G0W0@ωB97X-D3(BJ)//ωB97X-D3(BJ) predicts that gaseous Al(MeCp)Me2 (name: dimethyl(methylcyclopentadienyl)aluminium) (remark: not checked against measurements) has a binding energy of occupied level 14, counted from the highest, with levels of like energy grouped of 17.9 eV, a binding energy of occupied level 15, counted from the highest, with levels of like energy grouped of 18.2 eV, a binding energy of occupied level 16, counted from the highest, with levels of like energy grouped of 21.3 eV, a binding energy of occupied level 17, counted from the highest, with levels of like energy grouped of 21.7 eV, a binding energy of occupied level 18, counted from the highest, with levels of like energy grouped of 22.6 eV and a binding energy of occupied level 19, counted from the highest, with levels of like energy grouped of 24.1 eV.
G0W0@ωB97X-D3(BJ)//ωB97X-D3(BJ) gives gaseous TeCl(NiPr2) (name: chloro(diisopropylamido)tellurium) (remark: not checked against measurements) a binding energy of occupied level 14, counted from the highest, with levels of like energy grouped of 15.8 eV, a binding energy of occupied level 15, counted from the highest, with levels of like energy grouped of 16.6 eV, a binding energy of occupied level 16, counted from the highest, with levels of like energy grouped of 17.7 eV, a binding energy of occupied level 17, counted from the highest, with levels of like energy grouped of 19.8 eV, a binding energy of occupied level 18, counted from the highest, with levels of like energy grouped of 20.1 eV and a binding energy of occupied level 19, counted from the highest, with levels of like energy grouped of 22.5 eV.
G0W0@ωB97X-D3(BJ)//ωB97X-D3(BJ) gives gaseous SnCl2(thf) (name: dichloro(tetrahydrofuran)tin) (remark: not checked against measurements) a binding energy of occupied level 14, counted from the highest, with levels of like energy grouped of 15.8 eV, a binding energy of occupied level 15, counted from the highest, with levels of like energy grouped of 16.0 eV, a binding energy of occupied level 16, counted from the highest, with levels of like energy grouped of 18.0 eV, a binding energy of occupied level 17, counted from the highest, with levels of like energy grouped of 20.6 eV, a binding energy of occupied level 18, counted from the highest, with levels of like energy grouped of 23.5 eV and a binding energy of occupied level 19, counted from the highest, with levels of like energy grouped of 23.9 eV.
G0W0@ωB97X-D3(BJ)//ωB97X-D3(BJ) gives gaseous SnCl2(NMe3) (name: dichloro(trimethylamine)tin) (remark: not checked against measurements) a binding energy of occupied level 14, counted from the highest, with levels of like energy grouped of 20.9 eV, a binding energy of occupied level 15, counted from the highest, with levels of like energy grouped of 23.5 eV, a binding energy of occupied level 16, counted from the highest, with levels of like energy grouped of 23.8 eV, a binding energy of occupied level 17, counted from the highest, with levels of like energy grouped of 23.9 eV and a binding energy of occupied level 18, counted from the highest, with levels of like energy grouped of 30.0 eV.